Ag$_{4}$Al$_{5}$ (space group No. 12), Pb-on-Ag substitution (PbAg) (next to 5 Ag and 7 Al), sublattice concentration 1/12 by PET-OMat-S (machine-learned potential) => substitution energy 1.20 eV